Simulation summary

SnPd7Se2 [I4/mmm] by r²SCAN → Pd–Se nearest-neighbor distance 2.57 angstrom, Pd–Pd nearest-neighbor distance 2.81 angstrom, Pd–Sn nearest-neighbor distance 2.81 angstrom
SnHfS4 [C2/m] by r2SCAN+rVV10 → elastic constant C44 35.0 GPa, elastic constant C55 23.8 GPa, elastic constant C66 17.9 GPa, elastic constant C15 -6.4 GPa, elastic constant C25 -10.2 GPa, elastic constant C35 -29.7 GPa
RbFeSe2O8 [P321] by r2SCAN+U → Fe magnetic moment 4.06 μ_B
Sn8AgSr2 [P4/mmm], tin-119 Mössbauer spectra by r²SCAN → mean isomer shift δ with respect to CaSnO3 or SnO2 2.65 mm/s